Within PBEsol, ordered BaHf0.5Zr0.5As2 (space group #99) is found to have a density of states within about 0.2 eV of the Fermi level of 0.068 states/eV per atom. Within PBEsol, CuMg (space group Pm-3m) (+0.75% shear strain between [001] and [110]) is found to have a density of states within about 0.2 eV of the Fermi level of 0.290 states/eV per atom, a mean Fermi velocity of 11.55 10⁵ m/s, an energy relative to the unstrained cell of 0.135 meV/atom and a shear stress of 0.476 GPa. Within PBEsol, W6GaAl (space group Pm-3) is found to have a density of states within about 0.2 eV of the Fermi level of 0.394 states/eV per atom. Within PBE, ordered W0.5Mo0.5Si2 (space group #12) (+2.25% biaxial strain in the (001) plane, other dimensions held) is found to have a density of states within about 0.2 eV of the Fermi level of 0.114 states/eV per atom, an energy relative to the unstrained cell of 21.87 meV/atom and a mean in-plane stress, positive in tension of 10.87 GPa. alpha-SnO (-1% biaxial strain in the (001) plane) was studied in r²SCAN+rVV10, where its density of states within about 0.2 eV of the Fermi level equals 0.041 states/eV per atom. A 2D sheet of HfSiTe was studied in MS2 (remark: doubtful), where its density of states within about 0.2 eV of the Fermi level equals 0.302 states/eV per atom. NbMoN2 (space group #164) (+2% biaxial strain in the (11-20) plane) was studied in PBEsol, where its density of states within about 0.2 eV of the Fermi level equals 0.418 states/eV per atom, its energy relative to the unstrained cell equals 17.62 meV/atom and its mean in-plane stress, positive in tension equals 13.49 GPa. Within r2SCAN, TiWC2 (space group #123) is found to have a density of states within about 0.2 eV of the Fermi level of 0.360 states/eV per atom, a mean Fermi velocity of 7.316 10⁵ m/s, a shear modulus (Hill average) of 234.7 GPa, a Young's modulus (Hill average) of 569.7 GPa, an elastic constant C11 of 634.4 GPa and an elastic constant C12 of 228.1 GPa. Within PBE, HfTiGeSi3 (space group C2) (-1% uniaxial strain along [100]) is found to have a density of states within about 0.2 eV of the Fermi level of 0.345 states/eV per atom. Within PBE, NbRu2Al (space group #225) (at 3 GPa) is found to have a density of states within about 0.2 eV of the Fermi level of 0.079 states/eV per atom. Ba2SiVS6 (space group #164) was studied in PBEsol, where its density of states within about 0.2 eV of the Fermi level equals 0.375 states/eV per atom. Within LDA, WGeSi (space group #63) (+1.6% uniaxial strain along [100]) (remark: doubtful) is found to have a density of states within about 0.2 eV of the Fermi level of 0.149 states/eV per atom. A 2D sheet of YCI (-1.2% biaxial strain in its plane) was studied in PBE, where its density of states within about 0.2 eV of the Fermi level equals 0.303 states/eV per atom, its energy relative to the unstrained cell equals 2.143 meV/atom and its mean in-plane stress, positive in tension equals -1.137 N/m. TaN (space group P-62m) (+0.75% biaxial strain in the (10-10) plane) was studied in PBEsol, where its density of states within about 0.2 eV of the Fermi level equals 0.098 states/eV per atom, its energy relative to the unstrained cell equals 2.634 meV/atom and its mean in-plane stress, positive in tension equals 4.939 GPa. LuNbSe4 (space group P-6m2) (+1% biaxial strain in the (0001) plane, other dimensions held) was studied in PBE+rVV10L, where its density of states within about 0.2 eV of the Fermi level equals 1.113 states/eV per atom. Within AM05, LaLuTi2O6 (space group #121) (on the lattice of LaLuAl2O6) is found to have a density of states within about 0.2 eV of the Fermi level of 0.489 states/eV per atom. Within LAK, Au5Sb (space group #155) (-0.8% biaxial strain in the (0001) plane) is found to have a density of states within about 0.2 eV of the Fermi level of 0.292 states/eV per atom. Within SCAN, NbTiO4 (space group #123) is found to have a density of states within about 0.2 eV of the Fermi level of 0.576 states/eV per atom, a spin polarisation near the Fermi level of 99.86 % and a largest spin moment on one atom of 0.518 μB. Within PBE, Ti2SiGe3 (space group C2) (-1% uniaxial strain along [001]) is found to have a density of states within about 0.2 eV of the Fermi level of 0.363 states/eV per atom, an energy relative to the unstrained cell of 1.379 meV/atom and a uniaxial stress, positive in tension of -2.562 GPa. VWC (space group #31) (+0.8% uniaxial strain along [100]) was studied in RPBE, where its density of states within about 0.2 eV of the Fermi level equals 0.537 states/eV per atom. A 2D sheet of HfPtS2Te2 was studied in PBEsol (remark: doubtful), where its density of states within about 0.2 eV of the Fermi level equals 0.273 states/eV per atom. Fe4CoO5 (space group #139) (+4.5% shear strain between [110] and [001]) was studied in PBEsol (remark: doubtful: the cells may differ in a second way, such as a distortion that only some of them made, so their differences needn't come from the stated change), where its density of states within about 0.2 eV of the Fermi level equals 0.557 states/eV per atom, its spin polarisation near the Fermi level equals -94.81 %, its largest spin moment on one atom equals 3.494 μB, its energy relative to the unstrained cell equals -6.606 meV/atom and its shear stress equals -0.586 GPa. Within r²SCAN+rVV10, a sheet of VSnS2Se2 is found to have a density of states within about 0.2 eV of the Fermi level of 0.416 states/eV per atom, a spin polarisation near the Fermi level of 63.14 % and a largest spin moment on one atom of 1.296 μB. PbSnNb2O6 (space group #123) (+2.4% biaxial strain in the (100) plane) was studied in PW91, where its density of states within about 0.2 eV of the Fermi level equals 0.436 states/eV per atom. MoFeSn (space group #194) (-3% biaxial strain in the (0001) plane) was studied in PBEsol, where its density of states within about 0.2 eV of the Fermi level equals 0.880 states/eV per atom, its largest spin moment on one atom equals 1.924 μB, its energy relative to the unstrained cell equals 34.05 meV/atom and its mean in-plane stress, positive in tension equals -12.22 GPa. CuZr (space group #8) (+1.5% biaxial strain in the (001) plane) was studied in PBEsol, where its density of states within about 0.2 eV of the Fermi level equals 1.046 states/eV per atom. Within PBE, ErZn5 (space group #191) (-1% uniaxial strain along [0001]) (remark: doubtful: the cells may be in different spin or electronic states, so their differences needn't come from the stated change) is found to have a density of states within about 0.2 eV of the Fermi level of 1.107 states/eV per atom, a spin polarisation near the Fermi level of -69.40 %, a largest spin moment on one atom of 2.481 μB, an energy relative to the unstrained cell of -7.643 meV/atom and a uniaxial stress, positive in tension of -1.108 GPa. Within PBE+D3(BJ), HgPbTe2 (space group #123) is found to have a density of states within about 0.2 eV of the Fermi level of 0.355 states/eV per atom and a mean Fermi velocity of 5.798 10⁵ m/s. Within PBE, RuCoSi4 (space group R-3m) (at 20 GPa) is found to have a density of states within about 0.2 eV of the Fermi level of 0.322 states/eV per atom. GaAlNAs (space group #25) (on the lattice of GaAlNP) was studied in r2SCAN, where its density of states within about 0.2 eV of the Fermi level equals 0.087 states/eV per atom. Within PBE, HfMo3N4 (space group P2/m) (-3% biaxial strain in the (001) plane) is found to have a density of states within about 0.2 eV of the Fermi level of 0.426 states/eV per atom, an energy relative to the unstrained cell of 40.40 meV/atom and a mean in-plane stress, positive in tension of -21.51 GPa. rock-salt TiC was studied in PBE, where its density of states within about 0.2 eV of the Fermi level equals 0.149 states/eV per atom, its shear modulus (Hill average) equals 180.3 GPa, its Young's modulus (Hill average) equals 436.8 GPa, its elastic constant C11 equals 516.1 GPa, its elastic constant C12 equals 120.2 GPa and its elastic constant C44 equals 169.4 GPa. As measured, it has a shear modulus of 186 GPa (single crystal, 298 K, carbon-deficient, C/Ti 0.91), a Young's modulus of 460 GPa (cubic), a C11 of 512 GPa (single crystal), a C12 of 113 GPa (NaCl structure) and a C44 of 175 GPa (NaCl structure).